Computed values

EAM (force field) run on CuAl3 (C2/m), +1.2% uniaxial strain along [100] finished: elastic strain energy = 1.159 meV per atom, uniaxial stress (+ tensile, − compressive) = 2.185 GPa
SCAN run on L12 In₃Sc finished: density of electronic states g(E) within roughly 0.2 eV on either side of the Fermi level = 0.451 states/eV per atom, average Fermi velocity = 6.194 10⁵ m/s
PET-OMat-S (machine-learned potential) run on NiSi (nickel monosilicide) (Pmmn), +2.4% [010] uniaxial strain finished: lowest q = 0 optical phonon frequency ν_opt (minus sign if imaginary) = 168.6 cm-1
LDA run on Sc3InS3Se3 (R3m) finished: computed Eg = 1.0 eV
PET-OMat-S (machine-learned potential) run on AlAsSe₂Te₂ (P6̄m2) (remark: doubtful: it includes the strain energy of another functional's geometry) finished: heat of formation = -0.1 eV/atom
PBE+D3(BJ) run on GaBNAs (P6̄m2), in the unit cell of GaBNP finished: mean nearest-neighbour distance = 1.848 Å, mean distance between the arsenic site and the 3 closest atoms = 1.848 Å
PBEsol run on SnAl₂SrO₆ (R32) finished: volume = 10 Å^3/atom
SCAN run on B1 indium(III) nitride finished: computed Eg (direct) = 1.201 eV; vs measured: InN (wurtzite, P63mc): band gap = 0.7 eV (298 K, approximate)